formula & system & method & remark & enthalpy change of the reaction at 298 K [eV] \\
\hline
reaction 1/2 [RhCl3]2(g) + 3/2 SiH4(g) → Rh(s) + 3/2 SiCl2(g) + 3 H2(g) & - & CCSD(T) with measured sublimation enthalpies & - & -2.54 \\
the reaction Ru(cod)(CO)3(g) + 2 CH3OH(g) → Ru(s) + 4 C2H4(g) + 2 HCHO(g) + 3 CO(g) & cod: 1,5-cyclooctadiene & CCSD(T) with measured sublimation enthalpies & - & 4.53 \\
the reaction MoO2F2(g) + 3 H2(g) → Mo(s) + 2 H2O(g) + 2 HF(g) & - & CCSD(T) with measured sublimation enthalpies & - & -0.88 \\
reaction Ir(MeCp)(chd)(g) + 63/2 H2O2(g) → Ir(s) + 12 CO2(g) + 39 H2O(g) & chd: 1,3-cyclohexadiene & ωB97M(2) with measured sublimation enthalpies & the same calculation in ωB97M-V missed its lab check & -104.07 \\